cubic Be4PdZn (F-43m, #216), Al incorporated on the Zn sublattice (Al_{Zn}), 1-in-4 replacement by DFT-PBE => ΔE_sub -0.55 eV
orthorhombic CoNi3Si8 (Cmmm, #65), Au incorporated on the Ni sublattice (Au_{Ni}) (site 1 of 2), 1-in-6 replacement by DFT-PBEsol (remark: doubtful: it includes the strain energy of another functional's geometry) => ΔE_sub 2.51 eV
trigonal MoSeTe (P-3m1, #164), As incorporated on the Se sublattice (As_{Se}), 1-in-8 replacement by DFT-r2SCAN (remark: doubtful: it includes the strain energy of another functional's geometry) => ΔE_sub 1.30 eV
hexagonal Hf2N2S (P63/mmc, #194), P incorporated on the S sublattice (P_{S}), 1-in-6 replacement by DFT-PBEsol => ΔE_sub 2.57 eV
rhombohedral Sb2Se2Te (R3m, #160), Cl incorporated on the Te sublattice (Cl_{Te}), biaxial ε∥ = +2% on (0001), doping level 1/7 by PBE+D3(BJ) => ΔE_sub -0.32 eV
A15 V3Ge (Pm-3n), Si substituting for Ge, 1 in 8 by DFT-PBEsol => ΔE_sub -0.53 eV
trigonal ordered Ti0.5Zr0.5S1.5Se0.5 (P3m1, #156), In incorporated on the Zr sublattice (In_{Zr}), 1-in-4 replacement by DFT-PBE (remark: doubtful: it includes the strain energy of another functional's geometry) => ΔE_sub 4.54 eV
tetragonal PtPdSi (I-4m2, #119), Au incorporated on the Pt sublattice (Au_{Pt}), 1-in-8 replacement by MS2 (remark: doubtful: it includes the strain energy of another functional's geometry) => ΔE_sub 1.37 eV
monoclinic ordered Ge0.125Si0.875 (Pm, #6), Ga incorporated on the Si sublattice (Ga_{Si}) (site 7 of 7), 1-in-28 replacement by DFT-PBE => ΔE_sub 0.45 eV
D019 Ti3Ga, Pb incorporated on the Ga sublattice (Pb_{Ga}), 1-in-6 replacement by DFT-PBEsol => ΔE_sub 1.17 eV
cubic ordered Cd0.75Zn0.25Te (P-43m, #215), Se incorporated on the Te sublattice (Se_{Te}), 1-in-16 replacement by PET-OMAD-S+D3(BJ) (machine-learned potential) => ΔE_sub -0.38 eV
rhombohedral ordered CoSi0.25Ge0.75 (R3, #146), Bi incorporated on the Si sublattice (Bi_{Si}), 1-in-4 replacement by DFT (LDA) (remark: doubtful: it includes the strain energy of another functional's geometry) => ΔE_sub 3.62 eV
monoclinic Ga3PAs2 (Cm, #8), Ge incorporated on the As sublattice (Ge_{As}) (site 1 of 4), 1-in-8 replacement by SevenNet-l3i5 (machine-learned potential) => ΔE_sub 0.82 eV
SnBiSbSe4 (R3m), As substituting for Se (next to 3 Bi and 3 Sb), 1 in 16 by DFT (LDA) => ΔE_sub 0.73 eV
orthorhombic ordered Hf0.25Zr0.5Ti0.25O2 (Fmm2, #42), Cl incorporated on the O sublattice (Cl_{O}) (4-fold site), 1-in-16 replacement by MACE-MPA-0 (machine-learned potential) => ΔE_sub 3.13 eV
MoRu2Al (Fm-3m), Ga substituting for Al, 1 in 8 by AM05 (remark: doubtful: it includes the strain energy of another functional's geometry) => ΔE_sub 0.59 eV
orthorhombic As (Cmce, #64), substitutional Ge (Ge_{As}), 1-in-24 replacement by PBE+D3 (remark: doubtful: it includes the strain energy of another functional's geometry) => ΔE_sub 0.40 eV
tetragonal ZrO2 (P42/nmc, #137), Ti incorporated on the Zr sublattice (Ti_{Zr}), 1-in-8 replacement by DFT-r2SCAN => ΔE_sub 1.44 eV
monoclinic ordered Si0.5Ge0.5 (Cm, #8), S incorporated on the Ge sublattice (S_{Ge}) (site 5 of 5), 1-in-15 replacement by vdW-DF-cx (remark: doubtful: it includes the strain energy of another functional's geometry) => ΔE_sub 1.22 eV
trigonal HfSnS4 (P-3m1, #164), Bi incorporated on the Hf sublattice (Bi_{Hf}), 1-in-4 replacement by r2SCAN+rVV10 => ΔE_sub 5.54 eV
zinc-blende GaAs (F-43m), Pb substituting for Ga, 1 in 16 by MACE-MPA-0 (machine-learned potential) => ΔE_sub 1.40 eV
CdZn2S2Se (P3m1), Li substituting for Cd, 1 in 4 by DFT-PBE (remark: doubtful: it includes the strain energy of another functional's geometry) => ΔE_sub -0.55 eV
Ca2SnPCl3 (P4/mmm), Se substituting for P, 1 in 4 by DFT-r2SCAN (remark: doubtful: it includes the strain energy of another functional's geometry) => ΔE_sub -0.87 eV
monoclinic Ta3Mo2C5 (C2/m, #12), Zr incorporated on the Ta sublattice (Zr_{Ta}) (site 1 of 2), 1-in-9 replacement by DFT-PBE (remark: doubtful: it includes the strain energy of another functional's geometry) => ΔE_sub -0.78 eV